Calculated properties

compound	symmetry	method	mass density [g/cm3]	average nearest-neighbor distance ⟨dNN⟩ [Å]	a-axis lattice constant [Å]	unit-cell edge length b [Å]	unit cell dimension c [Å]	angle between the a and c axes of the conventional cell [degrees]
ScInN2	P2/m	r²SCAN	6.449	2.272	5.588	3.257	7.971	90.64